Simulation summary

transition-state theory on r2SCAN+rVV10 gives the reaction HfCl4 → HfCl3* + Cl* at a full inhibitor layer of butylsilane (bound by SiH3(nBu) → SiC4H11* + ½ H2; 4.7 per nm²), less one molecule per cell, on bare tungsten(110) (1.48 nm² supercell, gas pressure 10 Pa) (remark: not checked against measurements; from a constrained structure, not a true saddle; other bonds change too; the reference layer relaxed to a lower form; the top may be a constrained point on the way into the layer; with estimated vibrations) a log10 of the net rate per site in s⁻¹, ignoring competing reactions (150 °C) of -1.9, a log10 of the net rate per site in s⁻¹, ignoring competing reactions (250 °C) of -1.7 and a log10 of the net rate per site in s⁻¹, ignoring competing reactions (350 °C) of -1.5.
transition-state theory on rev-vdW-DF2//r2SCAN+rVV10 gives the reaction C2H5S* → C2H4 + S* + H* at a full inhibitor layer of ethanethiol (bound by EtSH → C2H5S* + ½ H2; 5.0 per nm²) on bare TiN(100) (1.78 nm² cell) (remark: r2SCAN+rVV10 missed its lab check on layers' densities and losses; the loss may only thin the layer; with estimated vibrations) a log10 of the net rate per site in s⁻¹, ignoring competing reactions (150 °C) of -13.2, a log10 of the net rate per site in s⁻¹, ignoring competing reactions (250 °C) of -8.1, a log10 of the net rate per site in s⁻¹, ignoring competing reactions (350 °C) of -4.7 and a log10 of the net rate per site in s⁻¹, ignoring competing reactions (450 °C) of -2.2.
transition-state theory on optB88-vdW//r2SCAN+rVV10 gives the reaction O-H* + Ru(tmm)(CO)3 → O-Ru(CO)3(tmm·H)* (Ru(tmm)(CO)3 = tricarbonyl(trimethylenemethane)ruthenium) at a full inhibitor layer of phenylphosphonic acid (bound by PhPO3H2 + OH* → PC6H6O3* + H2O; 3.4 per nm²) on amorphous SiO2 with 4.1 OH per nm² (1.45 nm² cell, gas at 10 Pa) (remark: not checked against measurements; a surface atom is drawn up, over an unknown barrier; from a constrained structure, not a true saddle; one patch of a glass that a learned potential made; the final products' energy is unknown; the slab has a lower form; with estimated vibrations) a log10 of the net rate per site in s⁻¹, ignoring competing reactions (150 °C) of -50.5, a log10 of the net rate per site in s⁻¹, ignoring competing reactions (250 °C) of -41.2 and a log10 of the net rate per site in s⁻¹, ignoring competing reactions (350 °C) of -34.8.
transition-state theory on ωB97M-V//r2SCAN+rVV10 predicts that the reaction [C4H9S]* + ZrCl4 → Cl* + [C4H9S]ZrCl3 at a full inhibitor layer of butanethiol (bound by BuSH + OH* → C4H9S* + H2O; 3.3 per nm²), less one molecule per cell, on amorphous HfO₂ film surface with an areal OH density of 6.7/nm² (1.19 nm² supercell, gas pressure 10 Pa) (remark: not checked against measurements; from a constrained structure, not a true saddle; one patch of a glass that a learned potential made; the separated products may be too high; with estimated vibrations) has a log10 of the net rate per site in s⁻¹, ignoring competing reactions (150 °C) of -7.0, a log10 of the net rate per site in s⁻¹, ignoring competing reactions (250 °C) of -1.5 and a log10 of the net rate per site in s⁻¹, ignoring competing reactions (350 °C) of 1.7.
transition-state theory on optB88-vdW//r2SCAN+rVV10 gives the reaction Hf(NMe2)4 → C8H23HfN4* + H* (by C-H scission; Hf(NMe2)4 = tetrakis(dimethylamido)hafnium) at a full inhibitor layer of isopropanol (bound by iPrOH → C3H7O* + ½ H2; 3.4 per nm²) on bare copper(111) (1.48 nm² supercell, gas pressure 10 Pa) (remark: not checked against measurements; assumes that the H is carried off; with estimated vibrations) a log10 of the net rate per site in s⁻¹, ignoring competing reactions (150 °C) of -11.8, a log10 of the net rate per site in s⁻¹, ignoring competing reactions (250 °C) of -10.6 and a log10 of the net rate per site in s⁻¹, ignoring competing reactions (350 °C) of -9.8.
transition-state theory on ωB97M-V//r2SCAN+rVV10 predicts that the reaction O-H* + Ru(EtCp)(dmpd) → O-Ru(dmpd)* + EtCpH (Ru(EtCp)(dmpd) = (2,4-dimethylpentadienyl)(ethylcyclopentadienyl)ruthenium) on amorphous Al₂O₃ film surface with an areal OH density of 7.2/nm² (1.11 nm² supercell, gas pressure 10 Pa) (remark: r2SCAN+rVV10 missed its lab check on sticking probabilities; crowded by its periodic images; one patch of a glass that a learned potential made; the slab has a lower form) has a log10 of the net rate per site in s⁻¹, ignoring competing reactions (150 °C) of -17.2, a log10 of the net rate per site in s⁻¹, ignoring competing reactions (250 °C) of -12.6, a log10 of the net rate per site in s⁻¹, ignoring competing reactions (350 °C) of -10.0 and a log10 of the net rate per site in s⁻¹, ignoring competing reactions (450 °C) of -8.3.
transition-state theory on rev-vdW-DF2//r2SCAN+rVV10 predicts that the reaction MoO2Cl2 → MoO2Cl* + Cl* at a full inhibitor layer of butanethiol (bound by BuSH → C4H9S* + ½ H2; 5.7 per nm²) on ruthenium (0001) surface with an ordered (2×2) oxygen adlayer in hcp hollows at 1/4 monolayer coverage (1.76 nm² supercell, gas pressure 10 Pa) (remark: not checked against measurements; from a constrained structure, not a true saddle; the inhibitors move aside, over an unknown barrier; the product can fall back, so it assumes a further step that takes 1 s; the top may be a constrained point on the way into the layer; with estimated vibrations) has a log10 of the net rate per site in s⁻¹, ignoring competing reactions (250 °C) of -23.9, a log10 of the net rate per site in s⁻¹, ignoring competing reactions (400 °C) of -21.5 and a log10 of the net rate per site in s⁻¹, ignoring competing reactions (550 °C) of -20.0.
transition-state theory on r2SCAN+rVV10 predicts that the reaction C4H9S* → C4H8 + SH* at a full inhibitor layer of butanethiol (bound by BuSH → C4H9S* + H*; 5.1 per nm²) on clean C54-TiSi₂(001) surface (simulation cell cross-section 1.57 nm²) (remark: this method missed its lab check on layers' densities and losses; the loss may only thin the layer; the slab has a lower form; with estimated vibrations) has a log10 of the net rate per site in s⁻¹, ignoring competing reactions (150 °C) of -5.6, a log10 of the net rate per site in s⁻¹, ignoring competing reactions (250 °C) of -1.9, a log10 of the net rate per site in s⁻¹, ignoring competing reactions (350 °C) of 0.6 and a log10 of the net rate per site in s⁻¹, ignoring competing reactions (450 °C) of 2.4.